DFT results

HfTi2SiC4 [P3m1], +1.6% biaxial strain in the (0001) plane / HSE06 / calculated band gap 1.5 eV
CsVSe2 [C2/c] / vdW-DF-cx / net moment 0.1 μB per atom
Sn3Si5GeC3 [No. 8], -1.5% (001) biaxial strain / HISS+SOC / calculated band gap 0.7 eV
ordered Hg0.25Zn0.75S [No. 215] / PBEsol / calculated band gap 1.2 eV